When a Zn dopant on an Al site adjacent to a H interstitial defect in alpha-aluminum(III) oxide in R3̄c, rhombohedral (charge state 0, C1 symmetry) is calculated with PBEsol at r2SCAN's lattice, the length of the defect's H-O bond is 1.016 angstrom and the d(H···O) from the defect H to the closest acceptor it faces is 1.687 angstrom. When a Sc dopant on a Zr site adjacent to a H interstitial defect in monoclinic zirconium(IV) oxide in P2₁/c, monoclinic (charge state 0, C1 symmetry) is calculated with r2SCAN, the length of the defect's H-O bond is 0.982 angstrom, the d(H···O) from the defect H to the closest acceptor it faces is 1.84 angstrom and the net μ_spin is 0 μ_B. When an Y dopant on a Hf site adjacent to a H interstitial defect in HfZrO₄ (hafnium zirconate) in Pc, monoclinic (orthorhombic (polar), alternately stacked (001) planes of Hf and Zr, defect charge 0, C1 point symmetry) is calculated with RPBE at r2SCAN's lattice, the length of the defect's H-O bond is 0.979 angstrom and the d(H···O) from the defect H to the closest acceptor it faces is 1.949 angstrom. We ran HSE06 at r2SCAN's lattice on a H interstitial defect in HfO₂ (hafnium(IV) oxide) in Pca2₁, orthorhombic (charge state +1, C1 symmetry) and found that its length of the defect's H-O bond is 0.970 angstrom and its d(H···O) from the defect H to the closest acceptor it faces is 1.969 angstrom. We ran HSE06 at r2SCAN's lattice on an In vacancy adjacent to a H interstitial defect in bixbyite diindium trioxide (charge state -2, C1 symmetry) and found that its length of the defect's H-O bond is 0.983 angstrom and its d(H···O) from the defect H to the closest acceptor it faces is 1.962 angstrom. When Na on Zn's site next to interstitial H in wurtzite ZnO in P63mc (charge 0, Cs symmetry) is calculated with PBEsol at r2SCAN's lattice, the length of the defect's H-O bond is 0.990 angstrom and the d(H···O) from the defect H to the closest acceptor it faces is 2.131 angstrom. When a Ge dopant on a Si site adjacent to a H interstitial defect in alpha-quartz silicon(IV) oxide (charge state -1, C1 symmetry) is calculated with RPBE at r2SCAN's lattice (remark: the structure may be metastable in r2SCAN), the length of the defect's H-O bond is 0.992 angstrom and the d(H···O) from the defect H to the closest acceptor it faces is 1.637 angstrom. When a B dopant on a Si site adjacent to a H interstitial defect in hafnon (hafnium(IV) silicate) (charge state 0, C1 symmetry) is calculated with r2SCAN, the length of the defect's H-O bond is 0.970 angstrom, the d(H···O) from the defect H to the closest acceptor it faces is 2.183 angstrom, the interatomic distance d_B–O from the defect B, averaged over 3 adjacent O atoms is 1.397 angstrom and the net μ_spin is 0 μ_B. We ran r2SCAN on interstitial H next to interstitial O in beta-Ga2O3 in C2/m (charge -1, C1 but nearly Cs symmetry) and found that its length of the defect's H-O bond is 0.994 angstrom, its d(H···O) from the defect H to the closest acceptor it faces is 1.341 angstrom and its net μ_spin is 0 μ_B. When an In vacancy adjacent to a H interstitial defect in InGaZnO₄ (indium gallium zinc oxide) in P2/m, monoclinic (Cs-symmetry configuration with q = -2, row-wise Ga–Zn order) is calculated with PBEsol at r2SCAN's lattice, the length of the defect's H-O bond is 0.989 angstrom. When an Al dopant on a Ti site adjacent to a H interstitial defect in anatase titanium(IV) oxide in I4₁/amd, tetragonal (charge state 0, C1 symmetry) is calculated with PBEsol at r2SCAN's lattice, the length of the defect's H-O bond is 0.990 angstrom, the d(H···O) from the defect H to the closest acceptor it faces is 2.075 angstrom and the interatomic distance d_Al–O from the defect Al, averaged over 5 adjacent O atoms is 1.902 angstrom.